amorphous Al2O3 with 7.2 OH/nm², reaction MoCl5 → MoCl4* + Cl* at a full inhibitor layer of trichloro(propyl)silane (bound by Si(nPr)Cl3 + H* → SiC3H7Cl2* + HCl; 2.7 per nm²), less one molecule per cell,, simulation cell cross-section 1.11 nm²; r²SCAN+rVV10 (remark: one patch of a glass that a learned potential made; the slab has a lower form); transition-state Mo–O distance (reacting atoms) 2.07 angstrom; transition-state Cl–Al distance (reacting atoms) 2.46 angstrom; transition-state Mo–Cl distance (reacting atoms) 2.93 angstrom